Calculated properties

Formula	Symmetry	Theory	Result	lab value
orthorhombic MgMnAlS4	Imma, no. 74	DFT-r2SCAN	DOS at EF 0.22 per eV per atom	-
monoclinic Ni2Ir	C2/m, no. 12	DFT-r2SCAN	mean Bader atomic volume of nickel 10.2 Å³; mean Bader atomic volume of iridium 15.6 Å³	-
monoclinic SrLaBi2S6	P2_1/c, no. 14	r2SCAN shifted to the HSE06 gap + spin-orbit coupling	nb(589 nm) 3.31; index of refraction at 589 nm for light polarized 9° from the c-axis 3.71; refractive index at 589 nm for light polarized almost perpendicular to the bc plane 3.96	-
orthorhombic Ni5Pt	Cmmm, no. 65	DFT-r2SCAN	interband part of Im ε(ω) at a photon energy of 0.5 eV 52; interband part of Im ε(ω) at a photon energy of 0.75 eV 32; interband part of Im ε(ω) at a photon energy of 1 eV 33; interband part of Im ε(ω) at a photon energy of 1.25 eV 38; interband part of Im ε(ω) at a photon energy of 1.5 eV 33; interband part of Im ε(ω) at a photon energy of 2 eV 22	-
C6H3ClF3NO	P21/c	r2SCAN + spin-orbit coupling	spin splitting of the valence band 0.00 meV; valence-band spin-splitting coefficient α 0.00 eV Å; spin splitting of the conduction band 0.00 meV; CB spin-splitting coefficient α 0.00 eV Å	-
wurtzite MnO	-	r2SCAN+U	B/G ratio 4.55; longitudinal wave speed cL 5.86 km/s; transverse speed of sound 2.42 km/s; average elastic wave velocity vm 2.74 km/s; θD 344 K; minimum lattice thermal conductivity 1.1 W/(m K)	MnO (rock salt, Fm-3m): longitudinal speed of sound = 6.669 km/s (single crystal, 296 K, Hill average from single-crystal constants, ultrasonic pulse), transverse speed of sound = 3.573 km/s (296 K, Hill average of single-crystal constants, pulse ultrasonics), Debye temperature = 536.8 K (single crystal, 280 K, from elastic constants, Hill average from single-crystal constants)
orthorhombic La2Mg4RuCu	Amm2, no. 38	DFT-r2SCAN	electron occupation of the 5d subshell per lanthanum atom 2.8; EF-referenced center of mass of the occupied La 5d partial DOS -1.71 eV; electron occupation of the 4f subshell per lanthanum atom 0.2; EF-referenced center of mass of the occupied La 4f partial DOS -1.34 eV; electron occupation of the 4d subshell per ruthenium atom 7.8; EF-referenced center of mass of the occupied Ru 4d partial DOS -1.83 eV	-
orthorhombic La3SbN2	Pmmn, no. 59	DFT-r2SCAN	G-modulus 30.9 GPa; E-modulus 80.8 GPa; Poisson ratio (ν) 0.31; density 6.37 g/cc; bulk modulus −V(∂P/∂V) 67.5 GPa; universal anisotropic index 0.91	-
VO2F	Cc	GW (G₀W₀@r2SCAN)	computed band gap 3.2 eV	-
rhombohedral NiPd2AuAl4	R-3m, no. 166	DFT-r2SCAN	ΔHf -0.7 eV atom⁻¹	-
hexagonal ScMgZn	P6_3/mmc, no. 194	DFT-r2SCAN	mean Bader atomic volume of scandium 13.4 Å³; mean Bader atomic volume of magnesium 7.7 Å³; mean Bader atomic volume of zinc 36.6 Å³	-
tetragonal HfZr2TiO	P4/mmm, no. 123	DFT-r2SCAN	interband part of Im ε(ω) at a photon energy of 0.5 eV 48; interband part of Im ε(ω) at a photon energy of 0.75 eV 26; interband part of Im ε(ω) at a photon energy of 1 eV 24; interband part of Im ε(ω) at a photon energy of 1.25 eV 31; interband part of Im ε(ω) at a photon energy of 1.5 eV 30; interband part of Im ε(ω) at a photon energy of 2 eV 27	-
trigonal NaCaPuCl6	P-31c, no. 163	r2SCAN+U	computed smallest direct band-gap energy Eg,dir 2.04 eV; computed energy gap including spin-orbit interaction 1.90 eV	-
rhombohedral ordered Mg0.75Zn0.25Br2	R-3m, no. 166	DFT-HSE06	computed band gap 4.5 eV	-
monoclinic Y5Te8	C2/m, no. 12	r2SCAN+rVV10	computed band gap 0.0 eV	-
tetragonal BaMg4Ge2Si	P4/mmm, no. 123	DFT-r2SCAN	ΔHf -0.4 eV atom⁻¹	-